Calculated properties

At the DFT-r2SCAN level, Ta2NbMo [P4/mmm] shows a volume-normalized absorption cross section of a small nanosphere in water (400–700 nm) of 13 μm²/μm³ and a volume-normalized absorption cross section of a small nanosphere in water (700–1350 nm) of 4.8 μm²/μm³.
According to DFT-r2SCAN, rhombohedral LaAmO4 [#166] has a La 5d PDOS per atom integrated over occupied states of 1.1, an occupied La 5d band center relative to the Fermi level of -3.28 eV, a La 4f PDOS per atom integrated over occupied states of 0.2, an occupied La 4f band center relative to the Fermi level of -2.19 eV, an Am 6d PDOS per atom integrated over occupied states of 1.3 and an occupied Am 6d band center relative to the Fermi level of -3.74 eV.
According to DFT-r2SCAN, trigonal CsNdMo2O8 [#164] (remark: 4f levels left out) has an energy above hull (E_hull) of 45 meV/atom and a calculated density of 3.69 g/cm³.
According to DFT-r2SCAN, orthorhombic Ba3Fe2Sn7 [#65] has a ΔE_f of -0.33 eV atom⁻¹.
According to r2SCAN shifted to the HSE06 gap with spin–orbit coupling, monoclinic NaAlUO5 [#15] has a n_∞ of 1.88, an ion-clamped dielectric constant of 3.52, a RI at 589 nm of 1.92, an optical birefringence (λ → ∞) of 0.053, a refractive-index anisotropy at 589 nm of 0.066 and an Abbe's number of 24.
According to DFT-r2SCAN, orthorhombic Zr4MnBi [#62] has a Zr 4d PDOS per atom integrated over occupied states of 3.1, an occupied Zr 4d band center relative to the Fermi level of -1.58 eV, a Mn 3d PDOS per atom integrated over occupied states of 5.7, an occupied Mn 3d band center relative to the Fermi level of -2.39 eV, a Bi 6s PDOS per atom integrated over occupied states of 1.6 and an occupied Bi 6s band center relative to the Fermi level of -11.70 eV.
At the DFT-r2SCAN level, Y4CSe3 [I4/mmm] (remark: metallic, and in good metals electrons carry most of the heat) shows a bulk-to-shear modulus ratio of 1.53, a longitudinal wave velocity of 5.34 km/s, a shear wave velocity of 3.16 km/s, a v_m of 3.50 km/s, a Debye temperature (Θ_D) of 369 K and a minimum lattice contribution to the thermal conductivity of 0.82 W/(m·K).
According to DFT-r2SCAN, trigonal LaIn2Ge2 [#164] has a V_zz(La) of 1.49 ×10²¹ V/m², an electric field gradient asymmetry η at the lanthanum nucleus of 0.00, a magnitude of C_Q(La) of 7.40 MHz, a max. NQR freq. (La) of 1.59 MHz, a V_zz(In) of -1.65 ×10²¹ V/m² and an electric field gradient asymmetry η at the indium nucleus of 0.00.
According to DFT-r2SCAN, orthorhombic IrPt5 [#65] has a mean atomic volume of 15.1 Å³/atom.
According to DFT-r2SCAN, tetragonal In8Sn [#139] has a real part of the dielectric function at 633 nm of -40 and an imaginary part of the relative permittivity at 633 nm of 18.
At the DFT-r2SCAN level, orthorhombic MoRh2Ir [#40] shows a N_4d(E_F) of Mo in states/(eV·Mo atom) of 0.70, a N_4d(E_F) of Rh in states/(eV·Rh atom) of 0.73 and a N_5d(E_F) of Ir in states/(eV·Ir atom) of 0.58.
At the DFT-r2SCAN level, monoclinic Pa3Be2Si4 [#12] shows a real part of the dielectric function at 633 nm of 3.8 and an imaginary part of the relative permittivity at 633 nm of 13.